Computed values

DFT-LDA predicts that a two-dimensional structure of WSeTe [P-3m1] (number of layers: 1) (remark: doubtful) has an EA of 4.25 eV.

GGA-PBE gives a neutral Fe-on-Os antisite defect in Ni6FeOs [C2/m] (pure-element reservoirs, 32-atom supercell) an energy of formation of -0.69 eV.

PET-OMat-S+D3(BJ) (machine-learned potential) predicts that Sb replacing Se (site 2 of 3) in ordered GaSe0.75S0.25 [P3m1] (1 out of 12) has a substitutional energy of 1.98 eV.

revPBE predicts that SnTi3(111) surface [Pm-3m] (9.6 Å thin film) has a DOS within ~0.2 eV of EF of 1.450 states/eV per atom.

GGA-PBE predicts that Al2GaIn3P6 [P1] has a ΔHf of -0.39 eV atom⁻¹.

PET-MAD-S 1.6 (machine-learned potential) gives V2TiH4 [I41/a] an elastic stiffness constant C44 of 45.57 GPa, a maximum zone-centre vibrational frequency of the computational cell of 1452 cm-1, a Poisson's ratio (Hill) of 0.352, a longitudinal wave speed cL in a polycrystal of 6.487 km/s, a transverse elastic wave velocity in the polycrystal of 3.103 km/s and a Debye temperature from elastic constants of 533.7 K.

PET-OMat-S (machine-learned potential) predicts that a two-dimensional structure of BiYI6 [R3] (number of layers: 1) (remark: doubtful: it includes the strain energy of another functional's geometry) has a ΔHf of -1.10 eV atom⁻¹.

GGA-PBEsol predicts that Nb substituting for Ta in TaWSi4 [Cmmm] (1 in 6) has a DOS within ~0.4 eV of EF of 0.253 states/eV per atom.